formula & space group & system & method & remark & result \\
\hline
PtCu$_3$ intermetallic & P4/nmm & under biaxial strain of +2.4% in the (001) plane & DFT-r2SCAN & doubtful & energy relative to the unstrained cell 3.443 meV/atom \\
Ge5 Se7 & C2/m & +2% [100] uniaxial strain & DFT-PBEsol & - & energy relative to the unstrained cell 1.098 meV/atom; uniaxial stress, positive in tension 0.850 GPa \\
RhGa intermetallic & P2$_1$3 & +2% (001) biaxial strain, out-of-plane dimension fixed & optPBE-vdW & - & energy relative to the unstrained cell 11.48 meV/atom; mean in-plane stress, positive in tension 6.400 GPa \\
palladium nickel tin antimonide (Pd$_3$NiSn$_2$Sb$_6$) & R$\bar{3}$ & under biaxial strain of +0.5% in the (10$\bar{1}$0) plane & PET-MAD-S 1.6 (machine-learned potential) & - & energy relative to the unstrained cell 0.398 meV/atom; mean in-plane stress, positive in tension 0.551 GPa \\
lithium scandium bismuth oxide (LiSc$_2$BiO$_6$) & R3 & -2.25% (0001) biaxial strain, out-of-plane dimension fixed & DFT-r2SCAN & doubtful: two programs disagree under PBEsol & energy relative to the unstrained cell 12.86 meV/atom \\
SrCaTi4O10 & P1 & -1% biaxial strain in the (100) plane & PET-MAD-S 1.6 (machine-learned potential) & - & energy relative to the unstrained cell 1.600 meV/atom; mean in-plane stress, positive in tension -1.918 GPa \\
ordered In$_{0.5}$Ga$_{0.5}$As$_{0.25}$Sb$_{0.75}$ & R$\bar{3}$m & -0.75% [0001] uniaxial strain & r2SCAN-L & - & energy relative to the unstrained cell 0.538 meV/atom; uniaxial stress, positive in tension -0.334 GPa \\
ilmenite-type MgGeO3 & R-3 & -1.5% uniaxial strain along [1-100], other dimensions held & DFT-PBEsol & - & energy relative to the unstrained cell 2.758 meV/atom; uniaxial stress, positive in tension -5.571 GPa \\
thortveitite-type In$_2$Ge$_2$O$_7$ & - & -3.6% (100) biaxial strain, out-of-plane dimension fixed & MACE-MPA-0 (machine-learned potential) & - & energy relative to the unstrained cell 31.79 meV/atom; mean in-plane stress, positive in tension -11.28 GPa \\
Ca1 Ge4 O9 & C2 & under biaxial strain of -1% in the (010) plane & DFT-r2SCAN & - & energy relative to the unstrained cell 2.080 meV/atom; mean in-plane stress, positive in tension -2.398 GPa \\
MnFePd2Ni4 & P4/mmm & +0.5% biaxial strain in the (001) plane & PET-OMat-S (machine-learned potential) & - & energy relative to the unstrained cell 0.397 meV/atom; mean in-plane stress, positive in tension 1.009 GPa \\
zinc aluminum gallium oxide (Zn$_4$AlGaO$_7$) & P6$_3$/mmc & under biaxial strain of +3% in the (0001) plane & DFT-r2SCAN & - & energy relative to the unstrained cell 18.32 meV/atom; mean in-plane stress, positive in tension 8.846 GPa \\
α-TeO$_2$ & - & +2% [001] uniaxial strain & TM & - & energy relative to the unstrained cell 1.479 meV/atom; uniaxial stress, positive in tension 1.784 GPa \\
H1 I1 Mn1 O1 & Pmc2$_1$ & under biaxial strain of -1% in the (010) plane & CHGNet 0.3.0 (machine-learned potential) & - & energy relative to the unstrained cell 0.402 meV/atom; mean in-plane stress, positive in tension -0.318 GPa \\
strontium tungsten tin oxide (Sr$_4$WSnO$_8$) & P4/mmm & ε = +4.5% along [100], all other strain components zero & MACE-MPA-0 (machine-learned potential) & - & energy relative to the unstrained cell 16.69 meV/atom; uniaxial stress, positive in tension 7.181 GPa \\
Sn7Ge7Si2 & P3m1 & -2% biaxial strain in the (10-10) plane & PET-MAD-S 1.6 (machine-learned potential) & - & energy relative to the unstrained cell 7.162 meV/atom; mean in-plane stress, positive in tension -2.176 GPa \\